First-principles data

compound; space group; theory; result
tetragonal Y3Au2In; P4/mmm; r²SCAN; DOS within ~0.2 eV of EF 0.563 states/eV per atom
Ti3Al; Pmmn; HSE06; DOS within ~0.2 eV of EF 0.528 states/eV per atom
rhombohedral RbLi2Bi; R3m; WC; DOS within ~0.2 eV of EF 0.048 states/eV per atom
MoRhCu4; F-43m; PBEsol; "DOS within ~0.2 eV of EF 0.800 states/eV per atom; GH 91.33 GPa; Young's modulus (Voigt–Reuss–Hill average) 240.8 GPa; elastic modulus C11 354.2 GPa; elastic modulus C12 154.0 GPa; elastic modulus C44 85.89 GPa"